compound; symmetry; case; theory; remark; ¹²⁵Te isotropic hyperfine coupling constant A_iso [MHz]; anisotropic ¹²⁵Te hyperfine constant b (A∥ = a + 2b) [MHz]
cubic In2O3; -; Te dopant on an O site, charge +1, spin 1/2, about C1 symmetry, nucleus: Te with 1 O at 2.25 Å and 4 In at 2.55 to 3.06 Å, part of the defect and with the most spin; r²SCAN on HSE06 geometries; "this charge is never the stable one; the isotropic part lacks core polarization; in a test radical the isotropic part was over 25% off the all-electron value"; -1439; -381
diamond cubic Si; Fd-3m; Te–Au defect pair (Te_{Si}–Au_{Si}), charge +1, spin 1, about C3v symmetry, nucleus: Te with 3 Si at 2.57 Å and 1 Au at 2.74 Å, part of the defect, 2.74 Å from the atom with the most spin; DD-PBE0 on HSE06 geometries; "the ground state is unsure; the isotropic part lacks core polarization"; 59.0; 3.78